Simulation summary

Within DFT (PBEsol), ZnIn2SSe3 (P1) is found to have a theoretical largest spacing between adjacent energy levels near the Fermi level of 1.018 eV and a theoretical energy separation between the highest filled and lowest empty states of 1.018 eV.

SrLaAsS (R3m) was studied in HSE06 hybrid DFT, where its theoretical largest spacing between adjacent energy levels near the Fermi level equals 1.307 eV and its theoretical energy separation between the highest filled and lowest empty states equals 1.307 eV.

Ga_Ge in Zr2TiGeO8 (I-4) (site fraction 1/4) was studied in r2SCAN meta-GGA, where its theoretical largest spacing between adjacent energy levels near the Fermi level equals 3.534 eV and its theoretical energy separation between the highest filled and lowest empty states equals 0.000 eV.

Within DFT (PBEsol), Hf2Sn2S5Se3 (P3m1) is found to have a theoretical largest spacing between adjacent energy levels near the Fermi level of 0.523 eV and a theoretical energy separation between the highest filled and lowest empty states of 0.523 eV.

Ir substituting for Rh in CaAgRhH6 (F-43m) (1 in 4) was studied in WC, where its theoretical largest spacing between adjacent energy levels near the Fermi level equals 2.084 eV and its theoretical energy separation between the highest filled and lowest empty states equals 2.084 eV.

Within TASK, Ti_Pb⁰ (site 1 of 3) in Pb3Hf2TiO9 (P3m1) (30-site supercell) is found to have a theoretical largest spacing between adjacent energy levels near the Fermi level of 2.887 eV and a theoretical energy separation between the highest filled and lowest empty states of 0.000 eV.

Within HSE06 hybrid DFT, Bi_Te (site 2 of 2) in ordered CdS0.25Te0.75 (Amm2) (site fraction 1/12) is found to have a theoretical largest spacing between adjacent energy levels near the Fermi level of 0.366 eV.

Within HSE06 hybrid DFT, Li_Pb (site 2 of 4) in ordered PbSe0.625Te0.375 (R-3m) (doped with 12.5% lithium) is found to have a theoretical largest spacing between adjacent energy levels near the Fermi level of 0.644 eV and a theoretical energy separation between the highest filled and lowest empty states of 0.000 eV.